Formula & Space group & Method & DOS within ~0.4 eV of E$_F$ [states/eV per atom] \\
\hline
YScCu$_2$ intermetallic & Fm$\bar{3}$m & r2SCAN & 0.656 \\